Al₃Ga₃P₂Sb₄ (space group #8) / PBEsol (remark: doubtful: the gap is so narrow that the bands may be crossed or inverted) / calculated Eg^dir: 0.046 eV